DFT results

## O vacancy with added H and F near the a-SiO$_2$/a-InGaZnO$_4$ interface (model 2), 1.2 Å deep in a-InGaZnO$_4$, measured from interface 1
DFT-r2SCAN results
remark: one site in one model; the defect moves or rebonds away from this site; a nearby site is lower; a lower structure may be missing; not checked against measurements
passivation reaction energy (negative if exothermic) exchanging atoms with H2 molecules and F2 molecules (Fermi level at mid-gap of amorphous InGaZnO4): -4.87 eV
passivation reaction energy (negative if exothermic) from HF (Fermi level at mid-gap of amorphous InGaZnO4): -2.05 eV